| Formula | Method | Remark | Result |
|---|---|---|---|
| single Hf atom on suspended single-layer 1H-MoSe2 with one V_Se in the top face | RPBE on r2SCAN+rVV10 geometries | not checked against measurements; from below, a trap on the path costs more to leave; the highest hop lies on one face, not in the crossing; assumes that the spin changes freely; leaving the opening costs more | barrier to pass through the sheet from where it lands (from above) 4.07 eV |
| one Cs atom on free-standing monolayer 1H-MoS2 with two S vacancies, one in each face and as close as they can be | HSE06+rVV10 on r2SCAN+rVV10 geometries | not checked against measurements; assumes that the spin changes freely | barrier to pass through the sheet from where it lands 7.57 eV |
| Ru adatom on free-standing 1L 1H-WSe2 with a V_W + 3V_Se defect complex of adjacent sites, cut from the upper face | rev-vdW-DF2 on r2SCAN+rVV10 geometries | not checked against measurements; assumes that the spin changes freely; leaving the opening costs more | barrier to pass through the sheet from where it lands (from above) 1.18 eV; barrier to pass through the sheet from where it lands (from below) 1.18 eV |
| Zr single atom on suspended monolayer h-BN with a single V_N defect | r2SCAN+rVV10 | not checked against measurements; a trap on the path costs more to leave | barrier to pass through the sheet from where it lands (from above) 3.05 eV; barrier to pass through the sheet from where it lands (from below) 3.04 eV |
| Ti adatom on a free-standing GaS monolayer containing a single top-layer S vacancy | rev-vdW-DF2 on r2SCAN+rVV10 geometries | not checked against measurements; a trap on the path costs more to leave; from below, a trap on the path costs more to leave; leaving the opening costs more | barrier to pass through the sheet from where it lands (from above) 1.36 eV; barrier to pass through the sheet from where it lands (from below) 0.37 eV |
| one Al atom on free-standing monolayer 1H-MoS2 with Nb in place of one Mo | rev-vdW-DF2 on r2SCAN+rVV10 geometries | not checked against measurements | barrier to pass through the sheet from where it lands 5.19 eV |
| Zn adatom on suspended graphene with a V_4 vacancy (a C atom plus its three nearest neighbours) | r2SCAN+rVV10 | not checked against measurements; a lower path may be missing | barrier to pass through the sheet from where it lands 0.74 eV |
| one Pt atom on a free-standing 1H-MoS2 monolayer with an S tetravacancy, two adjacent sites vacant in both the top and bottom faces | r2SCAN+rVV10 | not checked against measurements; leaving the opening costs more | barrier to pass through the sheet from where it lands 1.45 eV |
| Cu single atom + V_S(top) + V_S(bottom), same column, in free-standing 1H-WS2 monolayer | RPBE on r2SCAN+rVV10 geometries | not checked against measurements | barrier to pass through the sheet from where it lands 3.93 eV |
| lone Pt atom on a free-standing graphene sheet with a 555777-type double vacancy | rev-vdW-DF2 on r2SCAN+rVV10 geometries | not checked against measurements | barrier to pass through the sheet from where it lands 3.05 eV |
| one Mn atom on free-standing pristine monolayer 1H-TaS2 | rev-vdW-DF2 | not checked against measurements; assumes that the spin changes freely | barrier to pass through the sheet from where it lands 2.90 eV |
| one Mo atom on free-standing monolayer 1H-MoSe2 with a vacancy of one Mo and three of its Se neighbours (cut from the upper face) | rev-vdW-DF2 on r2SCAN+rVV10 geometries | not checked against measurements; a lower path may be missing; leaving the opening costs more | barrier to pass through the sheet from where it lands (from above) 1.00 eV; barrier to pass through the sheet from where it lands (from below) 1.08 eV |